First-principles data

r2SCAN+D3(BJ) gives NbSnReWS8 (Pmm2) a density of states within about 0.4 eV of the Fermi level of 0.323 states/eV per atom.

DFT (PBE) predicts that CoNiSi4 (P4/nmm, No. 129) (under +1.8% shear between [001] and [100]) has a density of states within about 0.4 eV of the Fermi level of 0.225 states/eV per atom, an energy relative to the unstrained cell of 1.403 meV/atom and a shear stress of 1.814 GPa.

DFT (PBE) predicts that dicobalt silicide (Co2Si) (Pnma, No. 62) ((010)-layered antiferromagnetic order) has a density of states within about 0.4 eV of the Fermi level of 1.038 states/eV per atom, a largest spin moment on one atom of 0.000 μB and an energy relative to the ferromagnetic start of 5.46 meV per Co atom.

DFT (PBE) predicts that ZrNbMoN3 (P2_1/m, No. 11) (uniaxially strained by +2% along [001], zero transverse strain) has a density of states within about 0.4 eV of the Fermi level of 0.226 states/eV per atom.

DFT (PBEsol) gives Au4Ag5Sb3 (P3m1, No. 156) a density of states within about 0.4 eV of the Fermi level of 0.279 states/eV per atom.

WC predicts that Ti3CoSi8 (Pm-3m, No. 221) (in the CoNi3Si8 lattice) has a density of states within about 0.4 eV of the Fermi level of 0.570 states/eV per atom.

DFT (PBEsol) gives CoNb3S6 (P6322) (+3% biaxial strain in the (0001) plane) a density of states within about 0.4 eV of the Fermi level of 0.527 states/eV per atom, an energy relative to the unstrained cell of 21.99 meV/atom and a mean in-plane stress, positive in tension of 7.217 GPa.

DFT-LDA predicts that Ga3B3N5As (P3m1) (-0.8% biaxial strain in the (0001) plane) (remark: doubtful) has a density of states within about 0.4 eV of the Fermi level of 0.114 states/eV per atom.

DFT (PBEsol) predicts that TaNb4VN6 (P-6, No. 174) (+1% uniaxial deformation along [1-100]) has a density of states within about 0.4 eV of the Fermi level of 0.218 states/eV per atom, an energy relative to the unstrained cell of 1.309 meV/atom and a uniaxial stress, positive in tension of 4.022 GPa.

r2SCAN meta-GGA predicts that Ta2WPtSe8 (P3m1, No. 156) has a density of states within about 0.4 eV of the Fermi level of 0.491 states/eV per atom.

revTPSS gives Ta2W2Se7Te (P1, No. 1) (remark: doubtful) a density of states within about 0.4 eV of the Fermi level of 0.480 states/eV per atom.

DFT (PBE) predicts that CuRh2Se4 (Fd-3m, No. 227) ((110) biaxial strain, ε∥ = +1%, ε⊥ = 0) (remark: doubtful: the average over energy may be far from the value at the Fermi level itself, and can even change the other way) has a density of states within about 0.4 eV of the Fermi level of 0.453 states/eV per atom.

r2SCAN meta-GGA gives Au5CuSn6 (P-3m1, No. 164) ((0001) in-plane biaxial strain of -0.8%) a density of states within about 0.4 eV of the Fermi level of 0.319 states/eV per atom, an energy relative to the unstrained cell of 1.517 meV/atom and a mean in-plane stress, positive in tension of -1.342 GPa.

DFT (PBEsol) predicts that CoIn3 (P42/mnm) (-0.75% biaxial strain in the (001) plane) has a density of states within about 0.4 eV of the Fermi level of 0.434 states/eV per atom, an energy relative to the unstrained cell of 1.137 meV/atom and a mean in-plane stress, positive in tension of -1.178 GPa.

rSCAN gives TaCuAl10 (R-3, No. 148) (+2% uniaxial deformation along [0001]) a density of states within about 0.4 eV of the Fermi level of 0.415 states/eV per atom, an energy relative to the unstrained cell of 2.627 meV/atom and a uniaxial stress, positive in tension of 2.517 GPa.

SCAN gives Ti2NbVS8 (Pmmm, No. 47) a density of states within about 0.4 eV of the Fermi level of 0.371 states/eV per atom, a spin polarisation near the Fermi level of 51.42 % and a largest spin moment on one atom of 1.429 μB.